Calculated properties

DFT-r2SCAN gives CrNi₂Pd₉ (P4/mmm) a largest local spin moment inside an integration sphere of 3.33 Bohr magnetons.
r2SCAN+rVV10 predicts that RbTlAl2Br8 (R-3) has a volume per atom of 34.0 Å^3/atom.
DFT-r2SCAN predicts that YMg₂Sn₂ (P4/mmm) has an average Bader volume per Y atom of 19.5 Å3, an average Bader volume per Mg atom of 9.0 Å3 and an average Bader volume per Sn atom of 44.3 Å3.
DFT-HSE06 gives LiTl₃Cr₂Cl₉ (P3̄m1) a calculated smallest valence-to-conduction band separation at the same k-point of 0.57 eV and a calculated fundamental gap including spin–orbit effects of 0.57 eV.
DFT-r2SCAN gives YMgCu₁₀ (Pmmm) an Y 4d projected DOS at the Fermi level (states/eV per Y atom) of 0.86 and a Cu 3d projected DOS at the Fermi level (states/eV per Cu atom) of 0.11.
r2SCAN+U gives LTT Nd₂NiO₄ a main component Vzz of the EFG tensor at Ni of 9.91 ×10²¹ V/m², an EFG asymmetry (Ni) of 0.12, an unsigned quadrupole coupling constant (QCC) of Ni of 38.8 MHz and a highest Ni NQR frequency of 19.5 MHz.
r2SCAN with spin–orbit coupling gives KF4 (P4/mbm) a valence-band spin-splitting energy of 0.00 meV, a valence-band spin-splitting coefficient α of 0.00 eV Å, a conduction-band spin splitting Δc of 0.00 meV and a conduction band spin splitting parameter αc of 0.00 eV Å.
DFT-HSE06 gives RbCaScBr₆ (P3̄1c) a calculated smallest valence-to-conduction band separation at the same k-point of 4.92 eV and a calculated fundamental gap including spin–orbit effects of 4.84 eV.